{"compound": "orthorhombic SrPdZn intermetallic", "space_group": "Pnma, #62", "method": "SOGGA", "average volume per atom [Å3/atom]": 21}
{"compound": "tetragonal Cu₂NiAsS₄", "space_group": "I-42m, #121", "method": "DFT (PBEsol)", "average volume per atom [Å3/atom]": 17}
{"compound": "orthorhombic Zr₄P₃O", "space_group": "Cmmm, #65", "method": "r2SCAN meta-GGA", "average volume per atom [Å3/atom]": 17}
{"compound": "Ga2Al8P4Sb5As", "space_group": "C2", "method": "HSE06 hybrid DFT", "average volume per atom [Å3/atom]": 25}
{"compound": "tetragonal TaPd intermetallic", "space_group": "P4/nmm, #129", "method": "CHGNet 0.3.0 (machine-learned potential)", "average volume per atom [Å3/atom]": 17}
{"compound": "cubic V₁₂IrRh₃ intermetallic", "space_group": "Fm-3, #202", "method": "DFT (PBEsol)", "average volume per atom [Å3/atom]": 13}
{"compound": "hexagonal CaZnPb intermetallic", "space_group": "P6₃mc, #186", "method": "DFT (PBEsol)", "average volume per atom [Å3/atom]": 24}
{"compound": "tetragonal ordered Sr₀.₅Ca₀.₅S₂", "space_group": "P4/nbm, #125", "method": "HSE06 hybrid DFT", "average volume per atom [Å3/atom]": 22}
{"compound": "rhombohedral PtPdNi₂ intermetallic", "space_group": "R-3m, #166", "method": "DFT (PBEsol)", "average volume per atom [Å3/atom]": 13}
{"compound": "tetragonal SrCo₂GeP", "space_group": "I4mm, #107", "method": "r2SCAN meta-GGA", "average volume per atom [Å3/atom]": 17}
{"compound": "TlInSc2O4", "space_group": "Cm", "method": "DFT (PBEsol)", "average volume per atom [Å3/atom]": 17}
{"compound": "orthorhombic zirconium titanium nitride ZrTiN", "space_group": "Pmmn, #59", "method": "r2SCAN meta-GGA", "average volume per atom [Å3/atom]": 14}
{"compound": "Ti3Pd3Ge2Si", "space_group": "P-62m", "method": "DFT (PBEsol)", "average volume per atom [Å3/atom]": 15}
{"compound": "monoclinic ordered Ba₀.₅Sr₀.₅Si₂", "space_group": "P2/m, #10", "method": "mBEEF", "average volume per atom [Å3/atom]": 24}
{"compound": "monoclinic AlIn₂N₂Sb", "space_group": "Cm, #8", "method": "r2SCAN meta-GGA", "average volume per atom [Å3/atom]": 19}
{"compound": "tetragonal calcium cobalt nitride CaCo₂N₂", "space_group": "I4/mcm, #140", "method": "DFT (PBEsol)", "average volume per atom [Å3/atom]": 14}